{"formula": "CuAg5", "sg": "Cmmm", "case": "(0 1 0) slab", "xc": "the study of adsorption in HSE06 (starting from r2SCAN's structures)", "H adsorption energy (HSE06) [eV]": 0.17, "E_ads of CO (HSE06) [eV]": -0.05, "difference in adsorption energy (H minus CO) at the HSE06 level [eV]": 0.22}
{"formula": "Ni2N", "sg": "P4/mmm", "case": "(1 1 0) slab", "xc": "the study of adsorption in HSE06 (starting from r2SCAN's structures)", "H adsorption energy (HSE06) [eV]": -0.56, "E_ads of CO (HSE06) [eV]": -1.07, "difference in adsorption energy (H minus CO) at the HSE06 level [eV]": 0.51}